Computed values

Compound, Space group, Functional, Remark, E_f [eV per atom]
GeNbCSn, Pmm2, LDA, doubtful: it includes the strain energy of another functional's geometry, 0.58
Mn3VAs3, C2/m, PBE, -, -0.23
CdSnSeTe, P3m1, PBE, -, -0.37
Sn4S5Se3, Cm, PET-OMAD-S (machine-learned potential), -, -0.40
Cr5Rb4O12, P1, PBE+U, -, -1.99
Ta3SbO10, P4mm, r²SCAN+rVV10, doubtful: it includes the strain energy of another functional's geometry, -2.51
InMoTa2, Fm-3m, PBE, -, 0.27
InCuPt2, P4/mmm, vdW-DF-C09, -, -0.31
IrPdSi2, Pmn21, r2SCAN, doubtful: it includes the strain energy of another functional's geometry, -0.66
Mn2SbP2, P6_3/mmc, LDA, doubtful: it includes the strain energy of another functional's geometry, 0.02
SnAu2Ag, F-43m, RPBE, doubtful: it includes the strain energy of another functional's geometry, -0.01
ZrSiS, P4/nmm, MACE-MPA-0 (machine-learned potential), -, -1.22